Task: estimate the r2SCAN and r2SCAN+rVV10 result for Zn4TeSe3 in P-43m.
Answer: total (electronic + ionic) dielectric constant 10

Task: estimate the r2SCAN result for SrLa2O4 in Pnma.
Answer: total (electronic + ionic) dielectric constant 29

Q: What does r2SCAN give for Ca<sub>2</sub>Rb<sub>2</sub>Si<sub>3</sub>O<sub>9</sub> in Pc, no. 7?
A: The total (electronic + ionic) dielectric constant is 7.

Task: estimate the r2SCAN result for NaN<sub>3</sub> in C2/m, no. 12.
Answer: total (electronic + ionic) dielectric constant 5
As measured, NaN3 (R-3m) has a static permittivity of 6.4.

Task: estimate the r2SCAN+U and HSE06 result for Y2CrSbO7 in Imma.
Answer: total (electronic + ionic) dielectric constant 16

Q: What does r2SCAN give for BeZn<sub>3</sub>S<sub>4</sub> in I-42m, no. 121?
A: The total (electronic + ionic) dielectric constant is 8.

Task: estimate the r2SCAN result for BaLa2(Te3O8)(TeO3)2 in C2/c.
Answer: total (electronic + ionic) dielectric constant 20

Task: estimate the r2SCAN result for Ca2Al2Sn2O9 in Pbcn.
Answer: total (electronic + ionic) dielectric constant 9